[r2SCAN-D4/SMD//B3LYP-D4 with no outer waters] the aqueous conversion of [MoO3(C2H4NO2)(H2O)]⁻ (distorted octahedral, singlet, ligand bound by 1 amine N and 1 carboxyl O) to [MoO2(C2H4NO2)(OH)2]⁻ (octahedral, singlet, ligand bound by 1 amine N and 1 carboxyl O), balanced by liquid water; ligand, in any protonation state: glycinate (remark: not checked against measurements): standard Gibbs free energy change at 25 °C = 6.4 kJ/mol
[RPBE//rev-vdW-DF2] Al(CH3CH(CH2)CH3)3 adsorbed on Al-terminated RuAl(100) precovered with 14.9 Al per nm², 1.61 nm² surface supercell (remark: the same calculation in rev-vdW-DF2 missed its lab check on clean surfaces; an adsorbed state may be short-lived; the layer is metastable; it binds differently on the clean surface): coverage-induced change in adsorption energy from the clean surface (positive if weaker) = 0.09 eV
[transition-state theory with Eckart tunneling on PW6B95-D3(BJ)//ωB97X-D3(BJ)] gas-phase abstraction Pt(acac)2 + OH → Pt(CH3C(O)CHC(CH2)O)(acac) + H2O, acac: acetylacetonate (remark: not checked against measurements): log₁₀ of the second-order rate constant (cm³ molecule⁻¹ s⁻¹) in the infinite-pressure limit at 100 °C = -11.1, log₁₀ of the second-order rate constant (cm³ molecule⁻¹ s⁻¹) in the infinite-pressure limit at 200 °C = -11.4, log₁₀ of the second-order rate constant (cm³ molecule⁻¹ s⁻¹) in the infinite-pressure limit at 300 °C = -11.6, log₁₀ of the second-order rate constant (cm³ molecule⁻¹ s⁻¹) in the infinite-pressure limit at 400 °C = -11.6
[r2SCAN ΔSCF] C (Fd-3m), N interstitial defect (N_i), charge -1, atom: C with 1 N at 1.27 Å and 2 C at 1.40 Å, 1.3 Å from the defect (remark: such values missed their lab check): change in carbon 1s binding energy from its perfect-crystal value = -5.37 eV, C 1s initial-state CLS vs. defect-free bulk = -5.13 eV, final-state term of the C 1s CLS (referenced to the defect-free bulk) = -0.24 eV